{"compound": "PuOs2", "space_group": "P63/mmc", "method": "GGA-PBEsol", "magnetic moment per atom [μ_B/atom]": 1.5}
{"compound": "AuCr2Se4", "space_group": "Fd-3m", "system": "FM configuration", "method": "r²SCAN+SOC", "magnetic moment per atom [μ_B/atom]": 0.8}
{"compound": "PtSn2VTe8", "space_group": "P-3m1", "method": "LDA", "magnetic moment per atom [μ_B/atom]": 0.1}
{"compound": "Zr2Mn6B", "space_group": "Fm-3m", "system": "spins parallel", "method": "MVS", "magnetic moment per atom [μ_B/atom]": 1.7}